Computed values

(111) ScCsFr2F6 surface (space group Fm-3m)
functional: r2SCAN
remark: perhaps lowered by a distortion
surface energy: 0.5 J/m²

(20-25) Hf11N12 surface (space group R-3m)
functional: r2SCAN
surface energy: 1.9 J/m²

(100) AlMn3C surface (space group Pm-3m)
functional: r2SCAN
surface energy: 1.7 J/m²

(110) half-Heusler titanium nickel tin surface, ISPIN = 1
functional: r2SCAN
surface energy: 2.0 J/m²